Task: estimate the r²SCAN+rVV10 result for the etch step (*O)3SiF + HF(g) + HF(g) → (*O)2SiF2 + *OH + HF(g) (HF breaking the Si-O back bond, with a second HF as the proton's relay; once the site has reacted with 1 HF) on bare siloxane-reconstructed α-quartz SiO2(0001) (1.44 nm² surface cell).
Answer: zero-point correction to the activation barrier (from the adsorbed state) -0.09 eV, zero-point correction to the transition-state energy (relative to the separated reactants) 0.07 eV, zero-point correction to the co-adsorption energy of both molecules before reaction 0.16 eV and zero-point correction to the reaction energy (from the separated reactants to the separated products) 0.08 eV

Task: estimate the r²SCAN+rVV10 result for the ligand transfer F* + B(NMe2)3 → NMe2* + BF(NMe2)2, which hands NMe2 to a top Ga atom (originally bonded to 3 F and 2 O) on fluorinated (010)-oriented beta-phase Ga2O3, fluorine areal density 11.6×10¹⁴ cm⁻² (1.37 nm² surface cell) (remark: the surface is metastable, as it has a lower form).
Answer: zero-point correction to the activation barrier (from the adsorbed state) -0.01 eV, zero-point correction to the transition-state energy (relative to the separated reactants) -0.02 eV, zero-point correction to the adsorption energy before reaction 0 eV and zero-point correction to the reaction energy (from the separated reactants to the separated products) 0.00 eV